DFT results

Within DFT-HSE06, Zn2HfSnO6 (space group R3) is found to have a volume per atom of 11.5 A^3/atom.

Within DFT-r2SCAN, Ga2Si2S3O3 (space group P1) is found to have a volume per atom of 16.2 A^3/atom.

Within DFT-r2SCAN, ZrAuCu4 (space group F-43m) is found to have a volume per atom of 13.8 A^3/atom.

Hg2SnGeAs4 (space group I-4) was studied in DFT-HSE06, where its volume per atom equals 26.9 A^3/atom.

ZrFe4Au (space group F-43m) (biaxially strained by -1.5% in the (001) plane) was studied in BEEF-vdW, where its volume per atom equals 14.0 A^3/atom.

Within DFT-PBEsol, Zr3Ti3Ge2As (space group P-62m) (-1% biaxial strain in the (0001) plane) is found to have a volume per atom of 17.3 A^3/atom.

PtPdNi2Si2 (space group P4mm) (+1.6% uniaxial strain along [001]) was studied in MACE-MPA-0 (machine-learned potential), where its volume per atom equals 12.9 A^3/atom.

Within rev-vdW-DF2, CsHSe (space group Pm) is found to have a volume per atom of 28.4 A^3/atom.